Cs2NaSe2 (C2/m)
functional: r2SCAN+rVV10 shifted to the HSE06 gap
calculated absorption onset relative to the band gap: 0.01 eV
direct-transition absorption onset at α = 10 × 10⁴ cm⁻¹: 3.91 eV
α at 589 nm (direct transitions only): 0.00 per μm
ideal PCE at 0.5 μm absorber thickness (direct transitions only): 19.2 %

monoclinic Na2TlRuCl8 (P2/m)
functional: r2SCAN+rVV10 shifted to the HSE06 gap
calculated absorption onset relative to the band gap: 0.27 eV
direct-transition absorption onset at α = 10 × 10⁴ cm⁻¹: 2.76 eV
α at 589 nm (direct transitions only): 0.053 per μm
ideal PCE at 0.5 μm absorber thickness (direct transitions only): 12.8 %

orthorhombic Na3Sr2EuBiSb2 (Amm2)
functional: r2SCAN+rVV10 shifted to the HSE06 gap
calculated absorption onset relative to the band gap: 0.02 eV
direct-transition absorption onset at α = 10 × 10⁴ cm⁻¹: 2.70 eV
α at 589 nm (direct transitions only): 5.3 per μm
ideal PCE at 0.5 μm absorber thickness (direct transitions only): 30.6 %

rhombohedral YAg3S3 (R-3)
functional: r2SCAN shifted to the HSE06 gap
calculated absorption onset relative to the band gap: 0.04 eV
direct-transition absorption onset at α = 10 × 10⁴ cm⁻¹: 2.75 eV
α at 589 nm (direct transitions only): 0.00 per μm
ideal PCE at 0.5 μm absorber thickness (direct transitions only): 16.0 %

orthorhombic Ba3Al2N4 (Pnna)
functional: r2SCAN shifted to the HSE06 gap
calculated absorption onset relative to the band gap: 0.42 eV
direct-transition absorption onset at α = 10 × 10⁴ cm⁻¹: 3.56 eV
α at 589 nm (direct transitions only): 0.00 per μm
ideal PCE at 0.5 μm absorber thickness (direct transitions only): 4.2 %

tetragonal BaHfN2 (P4/nmm)
functional: r2SCAN shifted to the HSE06 gap
calculated absorption onset relative to the band gap: 0.04 eV
direct-transition absorption onset at α = 10 × 10⁴ cm⁻¹: 2.93 eV
α at 589 nm (direct transitions only): 0.00 per μm
ideal PCE at 0.5 μm absorber thickness (direct transitions only): 15.3 %

monoclinic Cs2K2PuO6 (C2/m)
functional: r2SCAN shifted to the HSE06 gap
calculated absorption onset relative to the band gap: 1.18 eV
direct-transition absorption onset at α = 10 × 10⁴ cm⁻¹: 3.96 eV
α at 589 nm (direct transitions only): 0.00 per μm
ideal PCE at 0.5 μm absorber thickness (direct transitions only): 1.5 %

monoclinic Ag2Ge3Te4 (C2/m)
functional: r2SCAN+rVV10 shifted to the HSE06 gap
calculated absorption onset relative to the band gap: 0.49 eV
direct-transition absorption onset at α = 10 × 10⁴ cm⁻¹: 1.28 eV
α at 589 nm (direct transitions only): 96 per μm
ideal PCE at 0.5 μm absorber thickness (direct transitions only): 14.3 %

K2VBr6 (C2/m)
functional: r2SCAN+U+rVV10 shifted to the HSE06 gap
calculated absorption onset relative to the band gap: 0.07 eV
direct-transition absorption onset at α = 10 × 10⁴ cm⁻¹: 1.85 eV
α at 589 nm (direct transitions only): 19 per μm
ideal PCE at 0.5 μm absorber thickness (direct transitions only): 27.8 %

CsNaPo (P4/nmm)
functional: r2SCAN shifted to the HSE06 gap + SOC
calculated absorption onset relative to the band gap: 0.21 eV
direct-transition absorption onset at α = 10 × 10⁴ cm⁻¹: 2.79 eV
α at 589 nm (direct transitions only): 4.3 per μm
ideal PCE at 0.5 μm absorber thickness (direct transitions only): 25.2 %

rhombohedral KTlCu2Cl6 (R-3)
functional: r2SCAN+rVV10 shifted to the HSE06 gap
calculated absorption onset relative to the band gap: 0.08 eV
direct-transition absorption onset at α = 10 × 10⁴ cm⁻¹: 1.45 eV
α at 589 nm (direct transitions only): 33 per μm
ideal PCE at 0.5 μm absorber thickness (direct transitions only): 29.7 %

monoclinic Ba3Ag2Te4 (C2/m)
functional: r2SCAN+rVV10 shifted to the HSE06 gap
calculated absorption onset relative to the band gap: 0.38 eV
direct-transition absorption onset at α = 10 × 10⁴ cm⁻¹: 2.73 eV
α at 589 nm (direct transitions only): 0.00 per μm
ideal PCE at 0.5 μm absorber thickness (direct transitions only): 12.3 %